{"compound": "H2O2-mediated Ge–O bond scission in the GeO2 model cluster GeF3-OGe(OH)3 in water without cleavage of the etchant's O–O bond", "system": "3 extra explicit H2O, [etchant] = 1 M, associative pathway", "method": "PBE0-D3(BJ)/SMD//B3LYP-D4", "remark": "this method missed its lab check", "Gibbs free energy of the reactant complex relative to the separated reactants at 25 °C [kJ mol⁻¹]": 20.8, "free energy of intermediate 1 (adduct) at 25 °C with respect to the separated reactants [kJ mol⁻¹]": -7.9, "second-intermediate free energy referenced to the free reactants (adduct, 25 °C) [kJ mol⁻¹]": -12.4, "Gibbs energy ΔG of transition state 3 (germanium–oxygen bond formation) at 25 °C with respect to the reactants at infinite separation [kJ mol⁻¹]": 1.1, "Gibbs free energy of the third intermediate (adduct) relative to the separated reactants at 25 °C [kJ mol⁻¹]": -11.2, "ΔG of adduct intermediate IM4 with respect to the separate reactants at 25 °C [kJ mol⁻¹]": -25.6}
{"compound": "amorphous Al2O3 with 7.2×10¹⁴ OH/cm²", "system": "reaction O-H* + MoCl5 → O-MoCl4* + HCl at a full inhibitor layer of aniline (bound by aniline + OH* → C6H6N* + H2O; 4.5 per nm²), less one molecule per cell,, cell footprint 1.11 nm², gas pressure set to 10 Pa", "method": "transition-state theory on rev-vdW-DF2//r²SCAN+rVV10", "remark": "not checked against measurements; a surface atom is drawn up, over an unknown barrier; an unconfirmed saddle; one patch of a glass that a learned potential made; the slab has a lower form; with estimated vibrations", "lg(r_net / s⁻¹) per site, competing pathways excluded, T = 250 °C": -16.0, "lg(r_net / s⁻¹) per site, competing pathways excluded, T = 400 °C": -13.0, "lg(r_net / s⁻¹) per site, competing pathways excluded, T = 550 °C": -11.1}
{"compound": "amorphous InGaZnO4 (cooled at 270 K/ps)", "system": "Ga atom (bonded to 4 O; 3.95 Å from the defect) at interstitial H (charge -1; as H on metal; nearest metals Ga at 1.7 Å, Ga at 1.8 Å, Ga at 2.5 Å, In at 2.8 Å and Ga at 3.2 Å)", "method": "HSE06 on r²SCAN geometries", "remark": "such values missed their lab check; a learned potential made the glass; usually not the lowest form at this charge; includes a lasting rearrangement of the glass", "⁷¹Ga quadrupolar coupling constant C_Q [MHz]": 21.6}
{"compound": "4H-SiC", "system": "defect pair of interstitial C and O at an interstitial site (C_i–O_i), 4H polytype, charge +2, on the C site with 4 Si at 1.88 to 1.90 Å, atom: O with 1 C at 1.47 Å and 2 Si at 1.67 to 1.73 Å, part of the defect", "method": "r2SCAN", "net Bader charge on O in the ground state [e]": -1.49}
{"compound": "monoclinic HfO2", "system": "defect pair of C on the O site and H at an interstitial site (C_O–H_i), charge +3, at a 3-fold site of O, C1 symmetry, local vibrational mode: the 2nd highest of 5, a bend or wag of H across its bond to C", "method": "PBEsol at r²SCAN's lattice", "mode frequency (harmonic) [cm⁻¹]": 1229}
{"compound": "V_O in a-In-Ga-Zn-O (In:Ga:Zn = 3:1:2)", "system": "mean over sites, Fermi level at the conduction band minimum, against ½O2", "method": "DD-PBE0", "remark": "a learned potential made the glass; not checked against measurements; some of its traps are shallow in r2SCAN, and may ionise in a larger cell", "formation energy at charge 0 [eV]": 3.31}
{"compound": "a-Si3N4 with coverages of 4.3 nm⁻² for F and 4.3 nm⁻² for NH", "system": "etch step (*N)2SiF2 + FNO(g) → (*N)SiF3 + *N(NO) (FNO breaking the Si-N back bond; once the site has reacted with 1 HF), at the Si atom initially bonded to two F (1.58, 1.58 Å) and two N (1.72, 1.74 Å), 1.72 Å bond cleaved, 1.16 nm² surface cell", "method": "transition-state theory on RPBE//r²SCAN+rVV10", "remark": "r2SCAN+rVV10 missed its lab check on barriers; a lower path may exist; its edge-sharing tetrahedra may be unusually reactive; one patch of a glass that a learned potential made; one site of one small amorphous model; the surface is metastable, as it has a lower form", "log10 of the rate of passage through the TS in s⁻¹ per free site from the gas-phase reactant at 1 Torr and 25 °C": -13.8, "log10 of the rate of passage through the TS in s⁻¹ per free site from the gas-phase reactant at 1 Torr and 250 °C": -7.3, "log10 of the rate of passage through the TS in s⁻¹ per free site from the gas-phase reactant at 1 Torr and 600 °C": -3.7}
{"compound": "unimolecular dissociation pathway SiH3SiH⁻ → SiH3⁻ + SiH in vacuum", "method": "ωB97M-V//ωB97X-D3(BJ)", "remark": "not checked against measurements", "0 K dissociation energy [eV]": 2.75}